PbF2 (space group Fm-3m)
functional: r²SCAN
relative energy of the rutile form: 95 meV per atom

AuIn2 (space group Fm-3m)
functional: r²SCAN
relative energy of the rutile form: 152 meV per atom

CaH2 (calcium dihydride) (space group Fm-3m, cubic)
functional: r²SCAN
relative energy of the rutile form: 98 meV per atom